{"formula": "RbLiBa2I6", "sg": "R3", "xc": "r2SCAN+rVV10", "energy of formation [eV/atom]": -1.78}
{"formula": "Na2HgGaF8", "sg": "Cmmm", "xc": "r2SCAN", "energy of formation [eV/atom]": -2.41}